Calculated properties

According to r2SCAN, YbBiSb [Amm2] has an electronic DOS in a window of about ±0.4 eV centered on the Fermi energy of 1.198 states/eV per atom.

At the PBEsol level, Ba4Mg2In2SiGe3 [Fmm2] shows an electronic DOS in a window of about ±0.4 eV centered on the Fermi energy of 0.482 states/eV per atom and a formation energy referenced to the Pmm2 phases of Ba2MgInGe2 and Ba2MgInSi2 of 1.315 meV atom⁻¹.